Compound  Symmetry  System  Theory  κ_L along c at room temperature (r2SCAN-BTE) [W/(m K)]
CuBO2  I-4m2  temperature: 300  r2SCAN  59.48